Cs3TaS2Se2 (#42) was studied in DFT-PBEsol, where its ΔHf equals -1.2 eV/atom.